A (100) slab of cesium palladium mercury chloride Cs$_2$PdHgCl$_6$ (I4/mmm) (7.4-Å-thick slab) was studied in HSE06, where its ionisation energy equals 7.00 eV.

A free-standing 2D crystal of tin mercury selenide SnHgSe$_2$ (R3m) (number of layers: 1) was studied in r2SCAN+D3(BJ) (remark: doubtful), where its ionisation energy equals 4.86 eV.

Germanium incorporated on the iodine sublattice (site 2 of 2) in a sheet of LiInI$_4$O$_{12}$ (1 out of 8) was studied in r2SCAN+D3(BJ)-ATM (remark: doubtful), where its ionisation energy equals 7.32 eV.

A (100) slab of yttrium copper sulfide YCuS$_2$ (Pnma) (6.6-Å-thick slab) was studied in r2SCAN, where its ionisation energy equals 5.52 eV.